{"formula": "PdCuSn2", "sg": "P-3m1", "xc": "DFT-PBEsol", "V/N [A^3/atom]": 19.0}
{"formula": "NiAgIn4", "sg": "I422", "case": "+1% biaxial strain in the (001) plane", "xc": "DFT-PBE", "V/N [A^3/atom]": 21.3}
{"formula": "ordered Hf0.75Zr0.25S1.25Se0.75", "sg": "Pm", "case": "+4.5% uniaxial strain parallel to [100]", "xc": "PET-OMAD-S+D3(BJ) (machine-learned potential)", "V/N [A^3/atom]": 21.6}
{"formula": "ordered PbHf0.5Zr0.5O3", "sg": "P4/mmm", "case": "P = 8 GPa", "xc": "DFT (LDA)", "V/N [A^3/atom]": 13.2}